Task: estimate the r²SCAN+rVV10 result for CuUBr6 in C2.
Answer: hole effective mass along a direction 14° from [101] 10 m₀, hole effective mass along b 17 m₀ and hole effective mass along a direction 12° from [10−1] 24 m₀

Task: estimate the r²SCAN result for CoYP in No. 109.
Answer: average Y Bader charge 1.74 e, average Co Bader charge -0.47 e and average P Bader charge -1.27 e

Task: estimate the r²SCAN result for IrZn2K3O6 in No. 12.
Answer: volume per atom 12.8 Å³ per atom

Task: estimate the r²SCAN+rVV10 result for NH4H2PO3 in P21/c.
Answer: average N Bader charge -1.19 e, average H Bader charge 0.35 e, average P Bader charge 3.67 e and average O Bader charge -1.53 e

Task: estimate the r²SCAN result for TiZr3As2P2 in No. 156.
Answer: electronic density of states at the Fermi level N(E_F) 0.31 per eV per atom

Task: estimate the r²SCAN+U result for FeTiO3 in P1.
Answer: bulk modulus 185 GPa
In the lab, FeTiO3 (ilmenite, R-3) shows a bulk modulus of 170 GPa (298 K).

Task: estimate the r²SCAN result for half-Heusler SnPtTh.
Answer: shear modulus 45.8 GPa, modulus of elasticity 122 GPa, Poisson coefficient 0.33, volumetric mass density 11.5 g cm⁻³, bulk modulus 117 GPa and universal anisotropy index (5G_V/G_R + K_V/K_R − 6) 0.26

Q: What does r²SCAN give for YbSi2 in No. 141?
A: The closest Si–Si contact distance is 2.27 Å and the first-neighbor distance r(Yb–Si) is 3.03 Å.